DFT results

| Crystal | Case | Functional | Remark | Reaction energy with each species adsorbed separately [eV] |
|---|---|---|---|---|
| the reaction CH2CHC* → CHCHC* + H* on Pt(111) | - | optB88-vdW//rev-vdW-DF2 | not checked against measurements | 0.50 |
| the reaction RhO(Cp)* → RhO* + (Cp)* on Rh(100) | - | rev-vdW-DF2 | this method puts whole depositions too far uphill; a bond is so stretched that an adsorbate may be little more than its pieces | -0.25 |
| CH$_{3}$OH* dissociating to CH$_{3}$* + OH* on Si/Ti-terminated C54 TiSi$_{2}$(131) in the a < b < c axis convention | - | optB88-vdW//rev-vdW-DF2 | not checked against measurements | -1.28 |
| conversion of adsorbed HCOOH to adsorbed COOH plus adsorbed hydrogen on Ru(0001) covered beforehand by 1.3 DMBD per nm² | 1.59 nm² cell, dmbd: 2,3-dimethylbutadiene | optB88-vdW//rev-vdW-DF2 | not checked against measurements | -0.84 |